Computed values

At the r2SCAN level, Zn at the Co position in FeCoAl2 (P4/mmm, No. 123) (substituted fraction x = 1/8) (remark: doubtful) shows an electronic DOS in a window of about ±0.4 eV centered on the Fermi energy of 0.480 states/eV per atom, a degree of spin polarisation around EF of -42.92 %, a total magnetic moment per cell of 4.13 μB and a maximum local spin moment of 1.414 μB.
At the r2SCAN level, Hf3Zr3NiBi2 (P31m, No. 157) shows an electronic DOS in a window of about ±0.4 eV centered on the Fermi energy of 0.668 states/eV per atom.
At the HSE06 level, Hf at the Y position in YPtP (P-6m2, No. 187) (substituted fraction x = 1/12) shows an electronic DOS in a window of about ±0.4 eV centered on the Fermi energy of 0.278 states/eV per atom.
At the PBEsol level, a neutral Al-site vacancy (8-fold site) in Ti2CoCuAl4 (R-3m, No. 166) (calculated in a cell of 32 atoms) shows an electronic DOS in a window of about ±0.4 eV centered on the Fermi energy of 0.721 states/eV per atom, a degree of spin polarisation around EF of 9.76 %, a total magnetic moment per cell of 2.148 μB and a maximum local spin moment of 0.559 μB.
According to SG4, Nb4InSiC2 (P-6m2, No. 187) has an electronic DOS in a window of about ±0.4 eV centered on the Fermi energy of 0.447 states/eV per atom.
According to AM05, a neutral interstitial H atom in BaMg2Ag4 (I4/mmm, No. 139) (calculated in a cell of 28 atoms) has an electronic DOS in a window of about ±0.4 eV centered on the Fermi energy of 0.379 states/eV per atom.
At the BEEF-vdW level, LaNi2PN (Cmcm, No. 63) shows an electronic DOS in a window of about ±0.4 eV centered on the Fermi energy of 0.673 states/eV per atom.
At the r²SCAN+SOC level, Hf3InP (Cmcm, No. 63) shows an electronic DOS in a window of about ±0.4 eV centered on the Fermi energy of 0.605 states/eV per atom.
According to r2SCAN, Zr at the Lu position in LuMoO4 (C2/c, No. 15) (substituted fraction x = 1/4) has an electronic DOS in a window of about ±0.4 eV centered on the Fermi energy of 0.160 states/eV per atom, a degree of spin polarisation around EF of 95.31 %, a total magnetic moment per cell of 5 μB and a maximum local spin moment of 0.675 μB.
According to r²SCAN+D3(BJ), Nb2MoS5Se (Cm, No. 8) has an electronic DOS in a window of about ±0.4 eV centered on the Fermi energy of 0.607 states/eV per atom, a Voigt–Reuss–Hill shear modulus of 33.47 GPa, a Young's modulus (Voigt–Reuss–Hill average) of 83.05 GPa and a ν (Hill average) of 0.240.
According to rMS-RPBEl, In at the vanadium position in 1T-VSe2 (P-3m1, No. 164) (substituted fraction x = 1/9) has an electronic DOS in a window of about ±0.4 eV centered on the Fermi energy of 0.494 states/eV per atom and a degree of spin polarisation around EF of 49.09 %.
At the HSE12s level, a neutral Ni-site vacancy in Rh2NiAl3 (P4/mmm, No. 123) (calculated in a cell of 24 atoms) shows an electronic DOS in a window of about ±0.4 eV centered on the Fermi energy of 0.231 states/eV per atom.
According to r2SCAN, Ba2Au4Ga3Sb (P-4m2) has an electronic DOS in a window of about ±0.4 eV centered on the Fermi energy of 0.466 states/eV per atom.
According to PBEsol, Mo4MnB2Si (Fmmm) (remark: not the ground state) has an electronic DOS in a window of about ±0.4 eV centered on the Fermi energy of 0.639 states/eV per atom, a degree of spin polarisation around EF of 13.34 % and a maximum local spin moment of 1.866 μB.
At the N12 level, RhPdCuIn (F-43m) shows an electronic DOS in a window of about ±0.4 eV centered on the Fermi energy of 0.328 states/eV per atom.
According to r²SCAN+SOC, a neutral La-site vacancy (site 1 of 2) in La3ScSn12 (P4/mmm, No. 123) (calculated in a cell of 32 atoms) has an electronic DOS in a window of about ±0.4 eV centered on the Fermi energy of 0.512 states/eV per atom.
According to PBEsol, neutral antisite Ta on the Mo sublattice in Ta4MoCr (P4/mmm, No. 123) (calculated in a cell of 24 atoms) has an electronic DOS in a window of about ±0.4 eV centered on the Fermi energy of 1.074 states/eV per atom.
At the r2SCAN level, Al substituting for B in HfB2 (P-3m1) (1 in 36) shows an electronic DOS in a window of about ±0.4 eV centered on the Fermi energy of 0.092 states/eV per atom.
According to LDA, VZrCN (R-3m) has an electronic DOS in a window of about ±0.4 eV centered on the Fermi energy of 0.476 states/eV per atom.
At the MS1 level, a neutral Si-site vacancy in Ba5InSi2 (I4/mcm, No. 140) (calculated in a cell of 32 atoms) shows an electronic DOS in a window of about ±0.4 eV centered on the Fermi energy of 0.755 states/eV per atom.
At the optB88-vdW level, ZrPdIn5 (P4/mmm, No. 123) shows an electronic DOS in a window of about ±0.4 eV centered on the Fermi energy of 0.481 states/eV per atom.
According to HSEsol, Hf at the Ti position in Ti3Ni4 (R-3, No. 148) (substituted fraction x = 1/12) has an electronic DOS in a window of about ±0.4 eV centered on the Fermi energy of 0.483 states/eV per atom.
According to HSE06, a neutral Pt-site vacancy (site 2 of 4) in CaLa3Pt8 (R3m, No. 160) (calculated in a cell of 48 atoms) has an electronic DOS in a window of about ±0.4 eV centered on the Fermi energy of 0.421 states/eV per atom.
According to MS-PBEl, neutral antisite Cu on the Ir sublattice (site 2 of 3) in La4Ir3Cu (Pmm2, No. 25) (calculated in a cell of 32 atoms) has an electronic DOS in a window of about ±0.4 eV centered on the Fermi energy of 0.620 states/eV per atom.